Simulation summary

With HISS, we obtain for C_O with added H near the a-HfO2/a-InGa3Zn2O8 interface (0.1 Å into the a-HfO2 from interface 1) (remark: one site in one model; one charge is only metastable; includes a wider rearrangement of the stack; its depth differs with its charge; the same calculation in HSE06 missed its lab check) an E(+5/+4) − EV, with EV of amorphous InGa3Zn2O8 of 5.00 eV and an E(+1/0) − EV, with EV of amorphous InGa3Zn2O8 of 4.92 eV.